First-principles data

With r²SCAN, we obtain for AlB2-type NbB2 (P6/mmm) (-2% uniaxial strain along [0001]) a near-Fermi-level density of states (DOS, window half-width ≈ 0.2 eV) of 0.314 states/eV per atom, a Fermi-surface average of vF of 8.641 10⁵ m/s, a strain energy Es of 4.271 meV atom⁻¹ and a uniaxial stress (+ tensile, − compressive) of -6.990 GPa.
Calculations on ordered Mg0.4Zn0.6O (R3m, no. 160) (-3% strain along [0001], no Poisson relaxation) with mBJ yield a direction-averaged hole mass mh (harmonic mean) of 1.408 m₀.
With GGA-PBEsol, we obtain for LaCoO2S (Pmm2, no. 25) a net spin moment of 0.09 μB per atom.
With GGA-PBE, we obtain for HfSi2N4 (Cc, no. 9) a lattice constant a of 6.270 Å, a length of lattice vector b of 9.691 Å, a lattice constant c of 5.725 Å, a crystal density of 6.321 g/cc, an average nearest-neighbor distance of 1.769 Å and a cell angle beta (conventional cell) of 118.6 degrees.